Calculated properties

When NaSO₂ in #13 is calculated with DFT (PBEsol), the calculated min. direct gap is 2.495 eV.

We ran HSE12 on La₃Rh₂CuIn₃ in #157 and found that its DOS within ~0.4 eV of E_F is 0.487 states/eV per atom.

We ran hybrid DFT (HSE06) on the (101̄1) facet of BaMg₂P₂O₈ in #147 (thickness t = 12.0 Å) and found that its IP is 7.42 eV.

When the (0 1 0) facet of Sc₂InN₃ in #15 (thickness t = 14.4 Å) is calculated with DFT (r2SCAN), the IP is 4.30 eV.

We ran DFT (PBEsol) on Al(Sn) (next to 3 S and 3 Te) in ordered Pb₂SnS₁.₅Te₁.₅ in #156 (1 of 6 replaced) and found that its energy of substitution is -0.04 eV.

When Ta(Ge) in rutile germanium(IV) oxide in #136 (1 of 8 replaced) is calculated with MACE-MPA-0 (machine-learned potential), the energy of substitution is -3.30 eV.

When Ir₆Zn₃Al₂Ga in #65 is calculated with hybrid DFT (HSE06), the DOS within ~0.4 eV of E_F is 0.182 states/eV per atom and the mixing enthalpy with respect to P4/mmm Ir₂ZnAl and P4/mmm Ir₂ZnGa is 0.346 meV/atom.

We ran hybrid DFT (HSE06) on Al(As)⁰ in ordered In₀.₈Al₀.₂P₀.₆As₀.₄ in #44 (supercell size: 30 atoms) and found that its calculated maximum gap around the Fermi energy is 0.381 eV and its calculated HOMO-LUMO gap is 0.000 eV.

When AuBi₂Sb in #166 is calculated with SevenNet-l3i5 (machine-learned potential) (remark: without LO-TO splitting), the top zone-centre optical mode is 90 cm⁻¹.

When ordered YZn₄In₀.₅Ga₀.₅ in #71 is calculated with DFT (PBEsol), the calculated E_g is 0.00 eV.

We ran r2SCAN+rVV10 on Mg2FeGa3 in P63/mmc and found that its DOS within ~0.4 eV of E_F is 0.352 states/eV per atom, its spin polarisation near the Fermi level is -30.75 % and its largest on-site spin moment is 2.247 μB.

We ran HISS+SOC on the (001) surface of VIr2Al8 in Immm (5.5 Å film) (remark: doubtful: it includes the strain energy of another functional's geometry) and found that its surface energy γ is 2.39 J/m^2.

We ran hybrid DFT (HSE06) on V(Cu)⁰ (site 2 of 3) in ZrCu₃ in #12 (Zr-rich limit, 36-atom supercell) (remark: doubtful: it includes the strain energy of another functional's geometry) and found that its formation energy E_f is 0.91 eV.

When Cl(N) in wurtzite indium mononitride in #186 (1 of 18 replaced) is calculated with WC (remark: doubtful: it includes the strain energy of another functional's geometry), the energy of substitution is 0.58 eV.

When Zr(Hf) in Hf₂WCr₃ in #166 (x_Zr = 6.25%) is calculated with DFT (r2SCAN), the unit-cell edge length a is 5.067 Å, the unit-cell parameter c is 12.60 Å, the doped-site bond distance d_avg, averaged over the 16 nearest neighbours is 3.025 Å and the atomic volume change ΔΩ/Ω_0 is 0.122 %.

We ran PBEsol+DMFT on Fe(Nb) (4-fold site) in Nb₃Si₂ in #127 (x_Fe = 8.33%) and found that its largest local d moment surviving at long times in the paramagnet is 1.903 μB and its instantaneous d-shell moment (maximum over sites) is 2.388 μB.